Simulation summary

At the r²SCAN level, hydrogen interstitial (H_i) in low-density amorphous InGaZnO4, density 4.75 g/cc (mean over O sites bonded to 3 In + 1 Zn) (remark: a learned potential made the glass; not checked against measurements) shows an E − ⟨E⟩ over O sites at q = +1 of 0.15 eV.